DFT results

Compound, System, Method, Remark, Energy change on moving the solute from a substitutional site in bulk Mo to the segregation site [eV]
bcc Mo symmetric tilt Σ9 (114)/[1-10] GB with S solute, "most stable interstitial site, one solute atom per 0.84 nm²", r²SCAN, this method missed its lab check, -2.85